Computed values

Calculations on the recoil ejection of Al from the surface of pristine Al(111) after an uptake of 4.8 O atoms nm⁻² (Al kicked along the outward surface normal with 6.754 eV, bonded by 8 Al-Al and 2 Al-O bonds, 0.70 Å beneath the topmost atom, 0.83 nm² supercell, T = 0 K, single trajectory) with r2SCAN molecular dynamics yield a magnetization integrated over the atomic spheres of the Al at 66.42 fs of 0.00 Bohr magnetons, a magnetization integrated over the atomic spheres of the Al at 83.76 fs of 0.06 Bohr magnetons, a magnetization integrated over the atomic spheres of the Al at 104.76 fs of 0.10 Bohr magnetons and a magnetization integrated over the atomic spheres of the Al at 128.76 fs of 0.11 Bohr magnetons.